First-principles data

Cr on Mo's site beside a vacancy of S in free-standing monolayer 2H-MoS2 by dielectric-dependent range-separated hybrid r2SCAN (remark: such values missed their lab check) => transition level above valence band (+1/0) 0.42 eV, transition level below conduction band (+1/0) 2.33 eV, transition level relative to the vacuum level (+1/0) -6.24 eV, transition level above valence band (0/-1) 1.53 eV, transition level below conduction band (0/-1) 1.22 eV, transition level relative to the vacuum level (0/-1) -5.13 eV